Calculated properties

Q: What does r²SCAN give for GeNaP [P63mc]?
A: The length of lattice vector a is 3.642 angstrom, the unit cell dimension c is 11.22 angstrom, the volumetric mass density is 3.260 g cm⁻³ and the average nearest-neighbour interatomic distance is 2.595 angstrom.

Q: What does GGA-PBEsol give for CsKLi2S4Sn2 [Cm]?
A: The length of lattice vector a is 15.29 angstrom, the b lattice parameter is 3.977 angstrom, the unit cell dimension c is 9.328 angstrom, the volumetric mass density is 3.410 g cm⁻³, the average nearest-neighbour interatomic distance is 2.615 angstrom and the β (conventional cell) is 108.7 degrees.

Task: estimate the r²SCAN result for La2InGa [Fm-3m].
Answer: length of lattice vector a 7.742 angstrom, volumetric mass density 6.619 g cm⁻³ and average nearest-neighbour interatomic distance 3.352 angstrom

Q: What does r²SCAN give for O6PbSrTe [P312]?
A: The length of lattice vector a is 5.460 angstrom, the unit cell dimension c is 5.318 angstrom, the volumetric mass density is 6.269 g cm⁻³ and the average nearest-neighbour interatomic distance is 2.034 angstrom.

Q: What does HSE give for NaBeP (sodium beryllium phosphide) [P-6m2]?
A: The length of lattice vector a is 3.659 angstrom, the unit cell dimension c is 4.489 angstrom, the volumetric mass density is 2.010 g cm⁻³ and the average nearest-neighbour interatomic distance is 2.436 angstrom.

Task: estimate the r²SCAN result for ordered AlP0.5As0.5 [R-3m] ((0001) biaxial strain, ε = +0.8%).
Answer: length of lattice vector a 3.655 angstrom, unit cell dimension c 35.83 angstrom, volumetric mass density 3.842 g cm⁻³, average nearest-neighbour interatomic distance 2.562 angstrom, shortest As–neighbor distance in the first coordination shell 2.609 angstrom and longest As–X distance (X = first-shell neighbor) 2.646 angstrom

Task: estimate the r²SCAN result for CaGaH5 (calcium gallium hydride) [P21].
Answer: length of lattice vector a 4.612 angstrom, b lattice parameter 3.990 angstrom, unit cell dimension c 8.042 angstrom, volumetric mass density 2.577 g cm⁻³, β (conventional cell) 90.03 degrees and longest H–X distance (X = first-shell neighbor) 2.548 angstrom

Q: What does r²SCAN give for Mg2Cd3S4Se [Imm2]?
A: The length of lattice vector a is 4.138 angstrom, the b lattice parameter is 4.145 angstrom, the unit cell dimension c is 29.08 angstrom, the volumetric mass density is 3.950 g cm⁻³, the average nearest-neighbour interatomic distance is 2.505 angstrom and the shortest Se–neighbor distance in the first coordination shell is 2.556 angstrom.

Q: What does r²SCAN give for Se2Sn7Te5 [C2/m]?
A: The length of lattice vector a is 14.78 angstrom, the b lattice parameter is 4.433 angstrom, the unit cell dimension c is 13.28 angstrom, the volumetric mass density is 6.246 g cm⁻³, the average nearest-neighbour interatomic distance is 3.067 angstrom and the β (conventional cell) is 96.33 degrees.

Q: What does r²SCAN give for ClO2SbSr [Cmcm]?
A: The length of lattice vector a is 5.674 angstrom, the b lattice parameter is 12.15 angstrom, the unit cell dimension c is 5.458 angstrom, the volumetric mass density is 4.885 g cm⁻³, the average nearest-neighbour interatomic distance is 2.378 angstrom and the Sr–neighbour distance averaged over the 4 closest atoms is 2.547 angstrom.

Task: estimate the r2SCAN+D3(BJ) result for Br2Sr2Te [C2/m].
Answer: length of lattice vector a 8.030 angstrom, b lattice parameter 4.637 angstrom, unit cell dimension c 10.28 angstrom, volumetric mass density 4.156 g cm⁻³, average nearest-neighbour interatomic distance 3.117 angstrom and Sr–neighbour distance averaged over the 6 closest atoms 3.194 angstrom

Measurements on Si3N4 (β, P63/m) at ambient pressure find a = 7.603, c = 2.909 Å and a density of 3200 kg/m³.
Task: estimate the r²SCAN result for β-trisilicon tetranitride (pressurized to 3 GPa).
Answer: length of lattice vector a 7.575 angstrom, unit cell dimension c 2.895 angstrom, volumetric mass density 3.238 g cm⁻³, average nearest-neighbour interatomic distance 1.725 angstrom, shortest N–neighbor distance in the first coordination shell 1.723 angstrom and longest N–X distance (X = first-shell neighbor) 1.729 angstrom